DFT results

compound & space group & system & functional & result \\
\hline
HfTi2SiO8 & Pm & +3% uniaxial strain along [010] & MACE-MPA-0+D3(BJ) (machine-learned potential) & elastic strain energy 8.831 meV atom⁻¹; tension-positive uniaxial stress 9.070 GPa \\
HgCdS2 & R3m, No. 160 & +1.2% isotropic strain within the (0001) plane & Stillinger-Weber (force field) & elastic strain energy 2.817 meV atom⁻¹; average in-plane stress (σ_xx + σ_yy)/2 (tensile > 0) 1.475 GPa \\
TiZr2HfO8 & C222, No. 21 & uniaxial strain ∥ [100]: -2% & PBEsol & elastic strain energy 2.121 meV atom⁻¹; tension-positive uniaxial stress -2.462 GPa \\
WAl4 & Cm & -1% biaxial strain in the (010) plane & PBE & elastic strain energy 2.755 meV atom⁻¹; average in-plane stress (σ_xx + σ_yy)/2 (tensile > 0) -2.723 GPa \\
SnSi3CGe3 & Cm, No. 8 & +3% equibiaxial strain in (001), other strain components zero & PET-MAD-S 1.6 (machine-learned potential) & elastic strain energy 21.32 meV atom⁻¹; average in-plane stress (σ_xx + σ_yy)/2 (tensile > 0) 5.450 GPa \\
CoNi3 & R-3m & -1% uniaxial strain along [0001] & MEAM (force field) & elastic strain energy 1.005 meV atom⁻¹; tension-positive uniaxial stress -2.964 GPa \\
HgCdSe2 & P3m1, No. 156 & uniaxial [1-100] strain of +2.4%, laterally clamped & PBE & elastic strain energy 3.016 meV atom⁻¹; tension-positive uniaxial stress 1.466 GPa \\
SnGe3S4 & Pm, No. 6 & uniaxial strain ∥ [100]: -0.5% & PBEsol & elastic strain energy 0.095 meV atom⁻¹; tension-positive uniaxial stress -0.276 GPa \\